First-principles data

1. HfZrN2 in P4/mmm, at 3 GPa: rSCAN calculated band gap 0.00 eV
2. PtAu₃Bi₂Sn₂ in P3m1, no. 156, pressure: 2 GPa: GGA-PBE lattice constant a 4.425 Å, lattice constant c 11.32 Å, density 12.47 g/cm³, mean distance to the nearest neighbour 2.824 Å, shortest distance from Bi to its first shell of neighbours 2.870 Å, longest distance from Bi to its first shell of neighbours 2.991 Å
3. rocksalt BaO: revPBE+D3(BJ) bulk modulus 70 GPa; vs experiment: bulk modulus 74.06 GPa (298 K, isothermal)
4. LuIn₂Ga in P4/mmm, no. 123: GGA-PBEsol elastic Debye temperature 222.0 K